Q: What does PBE0-D3(BJ)//ωB97X-D3(BJ) give for the gas-phase dissociative ionization e⁻ + SeMe(NiPr2) → SeMe + NiPr2⁺ (rearranged) + 2 e⁻ (remark: not checked against measurements)?
A: The thermochemical onset at 0 K is 6.54 eV.

Task: estimate the LAK on r²SCAN geometries result for an O atom (bonded to 3 Ga at 1.80 to 1.96 Å) in Ga2O3 in the amorphous phase (defect-free, melt-quenched sample 6) (remark: such values missed their lab check; a learned potential made the glass).
Answer: oxygen-17 quadrupolar coupling C_Q 4.38 MHz

Task: estimate the r²SCAN+rVV10 result for an individual Ru adatom on the (2×1) reconstruction of Si(100) with all dimer atoms singly H-terminated (remark: functionals disagree on its spin).
Answer: shortest interatomic distance to Si at the top of the lowest hopping barrier 2.26 Å, height above the topmost atom of the clean surface at the saddle point of the lowest-barrier hop -1.66 Å, Bader charge in the transition state (TS) of the easiest hop -0.65 e and magnitude of the Hirshfeld atomic spin population N↑ − N↓ of the adatom at the easiest hop's saddle point 1.41 μ_B

Task: estimate the HISS result for Cl_O in m-zirconium(IV) oxide (3-fold Zr-coordinated O site, mean distance 2.09 Å, total magnetic moment 0 μB for q = +3 and 1 μB for q = +2, metastable configuration for q = +2) (remark: it has rearranged away from the named sites; the same atoms are lower as another defect; one charge is never the lowest (negative U); one vibration describes it poorly; such values missed their lab check).
Answer: effective phonon frequency ħΩ for charge state +3 in the +3/+2 configuration coordinate diagram 47 meV, Huang–Rhys factor for lattice relaxation after the charge-state change +3 → +2, evaluated in charge state +2 120, effective phonon frequency ħΩ for charge state +2 in the +3/+2 configuration coordinate diagram 30 meV and emission linewidth at 0 K for electron capture by the +3 charge state 0.80 eV

Task: estimate the HSE06 result for Os on Sn's site in rutile SnO2 [P42/mnm] (charge +3, spin 1/2, about D2h symmetry, nucleus: Sn with 6 O at 2.05 to 2.12 Å, 5.87 Å from the atom with the most spin, mean of 4 alike) (remark: the isotropic part lacks core polarization).
Answer: A(¹¹⁹Sn) principal value (smallest in magnitude) -13.0 MHz, intermediate-magnitude principal component of the tin-119 hyperfine interaction -13.1 MHz and principal ¹¹⁹Sn hyperfine coupling constant of largest magnitude -16.4 MHz

Q: What does DD-PBE0 on HSE06 geometries give for Mg_Hf-N_O in baddeleyite-type hafnium(IV) oxide (charge 0, spin 1/2, on the O site with 3 Hf at a mean 2.08 Å, about C1 symmetry, nucleus: Hf with 7 O at 2.05 to 2.25 Å, 3.02 Å from the atom with the most spin) (remark: the isotropic part lacks core polarization)?
A: The ¹⁷⁷Hf Fermi contact hyperfine interaction is 22.1 MHz and the ¹⁷⁷Hf dipolar HFC A_dip (A∥ = A_iso + 2A_dip) is 2.29 MHz.

Q: What does HSE06 give for Hf_Y-H_i in cubic yttrium sesquioxide (charge +1, spin 1/2, on the Y site with 6 O at a mean 2.28 Å, about C1 symmetry, nucleus: Y with 6 O at 2.26 to 2.33 Å and 1 H at 2.41 Å, 2.41 Å from the atom with the most spin) (remark: this charge is never the stable one; the isotropic part lacks core polarization)?
A: The smallest-magnitude principal component of A(⁸⁹Y) is 8.49 MHz, the ⁸⁹Y hyperfine A-tensor eigenvalue of second-largest magnitude is 8.99 MHz and the ⁸⁹Y HFC principal value (largest in magnitude) is 9.09 MHz.

Task: estimate the rev-vdW-DF2//r²SCAN+rVV10 result for the reaction Al(tfac)* + 2 F* → AlF2(tfac)(g) (tfac = trifluoroacetylacetonate) at the added Al atom (originally bonded to 5 F) on α-AlF3(01-12) with one extra AlF3 formula unit (A = 1.92 nm² per surface cell) (remark: not checked against measurements; a state may be metastable).
Answer: desorption energy (E_des) of the etch product 2.41 eV

Task: estimate the rev-vdW-DF2 result for the transition-state structure for H diffusing into the Ru(10-10) slab (H loading 10.1 atoms/nm² (7 per cell), one atom—the most weakly bound—between its preferred sites ≤ 2.15 Å and 2.15–4.3 Å deep, rest of the layer on the surface) (remark: the saddle leads to a state with another adatom moved).
Answer: largest shift in a host atom's position caused by all hydrogen atoms in the cell 0.14 Å and host-lattice strain energy per cell due to all H atoms 0.49 eV

Q: What does r²SCAN-D4/SMD//B3LYP-D4 give for the Si–O bond-breaking reaction of Si(OH)3-OTi(OH)3 (a molecular model of titanium silicate) with HF and H3O⁺ acting together in water (associative reaction path, 1 M etchant as a preformed complex, 3 added explicit waters) (remark: this method missed its lab check; includes the metal's uptake of water; the metal may hold too few waters; forms with a further bridge, which can be much lower, were left out)?
A: The ΔGRC relative to isolated reactants (T = 25 °C) is -25.0 kJ/mol, the Gibbs free energy of the first transition state (Si-F bond formation and H transfer) relative to the separated reactants at 25 °C is 8.5 kJ/mol, the Gibbs free energy change for forming the intermediate adduct from the separated reactants at 25 °C is -25.0 kJ/mol, the Gibbs energy at 25 °C of the second transition state, where the silicon–oxygen bond breaks, referenced to infinitely separated reactants is 3.0 kJ/mol and the ΔGPC relative to isolated reactants (T = 25 °C) is -13.8 kJ/mol.

Task: estimate the r²SCAN+rVV10 result for a single Zn adatom at a close-packed step of Al(100).
Answer: nearest-neighbor Al distance at the step foot 2.56 Å and size of the Hirshfeld local spin moment at the step foot 0.00 μ_B

Q: What does r2SCAN give for Hf0.5Zr0.5O2:Sc,H (Pbcn, Sc cation fraction 3.12%, H anion fraction 1.56%) (fully relaxed Zr16Hf15ScO63H supercell, one special quasi-random structure) (remark: not checked against measurements)?
A: The minimum pseudocubic lattice parameter is 4.949 Å, the intermediate-length cell edge in the pseudocubic setting is 5.226 Å and the longest pseudocubic lattice parameter is 5.725 Å.

Task: estimate the optB88-vdW//rev-vdW-DF2 result for atomic F on the mixed Co/Si-terminated CoSi2(110) surface (remark: the same calculation in rev-vdW-DF2 missed its lab check on binding energies).
Answer: adsorption Gibbs free energy ΔG_ads(T, p) at T = 200 °C and p = 10 Pa, harmonic approximation -4.06 eV, adsorption Gibbs free energy ΔG_ads(T, p) at T = 300 °C and p = 10 Pa, harmonic approximation -3.86 eV and adsorption Gibbs free energy ΔG_ads(T, p) at T = 400 °C and p = 10 Pa, harmonic approximation -3.65 eV

Task: estimate the HSE06 on r²SCAN+rVV10 geometries result for polar orthorhombic HfO2 with Ti substituting for 6.25% of the cations ((001) epitaxial film, biaxial strain of +2%, alloy modelled by one Hf30Ti2O64 SQS, spatially uniform switching where the spacer layers turn polar and the polar layers turn into spacers).
Answer: calculated energy band gap (at the transition state) 4.78 eV

Q: What does DD-PBE0 on HSE06 geometries give for B_C-Mg_C in carbon (C) [Fd-3m, No. 227] (charge 0, spin 1/2, about Cs symmetry, nucleus: C with 4 C at 1.53 to 1.55 Å, 2.34 Å from the atom with the most spin, mean of 2 alike)?
A: The isotropic ¹³C hyperfine coupling constant is 26.4 MHz, the b(¹³C) (where A∥ = a + 2b) is 5.12 MHz and the atomic spin population (Voronoi partitioning) is 0.037 electrons.

Q: What does r2SCAN give for SiC (polytype 3C, space group F-43m, dopant Tl, Si-site dopant occupancy 3.12%, concentration 1.5×10²¹ cm⁻³) (periodic array of neutral dopants, at the undoped r2SCAN lattice, no spin-orbit coupling) (remark: not checked against measurements; its carriers are neither clearly free nor bound)?
A: The magnetic moment per dopant atom is 0.95 μ_B, the local spin moment m_Tl is 0.07 μ_B and the local magnetic moment on the neighbors of Tl is 0.26 μ_B.